Simulation summary

According to DFT (r2SCAN), iron replacing ruthenium (Fe_Ru) (next to 4 Mo, 4 Ni and 4 Ru) in intermetallic MoRu₄Ni₃ (Pmm2) (on 1 of 16 sublattice sites) has a substitution energy of 0.2 eV.